Simulation summary

GGA-PBEsol predicts that the (010) surface of Al2AsSb [R-3m] (5.7 Å film) has a mean nearest-neighbour (NN) spacing of 2.603 Å, a vertical distance between the film's topmost and bottommost nuclei of 4.019 Å and a closest atom–atom distance of 2.522 Å.
r²SCAN gives the (110) surface of Rh2ZnB [Cmcm] (5.6 Å film) a mean nearest-neighbour (NN) spacing of 2.176 Å, a vertical distance between the film's topmost and bottommost nuclei of 4.585 Å and a closest atom–atom distance of 2.022 Å.
GGA-PBEsol gives the (112̄0) face of HfInSe₂ [R3m, rhombohedral] (3.6 Å thin film) a mean nearest-neighbour (NN) spacing of 2.695 Å, a vertical distance between the film's topmost and bottommost nuclei of 2.712 Å and a closest atom–atom distance of 2.551 Å.
GGA-PBEsol predicts that the (112̄0) face of Ru₇Co [P6̄m2, hexagonal] (6.7 Å thin film) has a mean nearest-neighbour (NN) spacing of 2.523 Å, a vertical distance between the film's topmost and bottommost nuclei of 5.178 Å and a closest atom–atom distance of 2.381 Å.